Computed values

1. LiRuAs in P-62m: optB88-vdW theoretical energy band gap 0.0 eV